Computed values

B7N5P2 (I-4m2) by GFN1-xTB (tight binding) (remark: doubtful) → electron band mass 1.69 m₀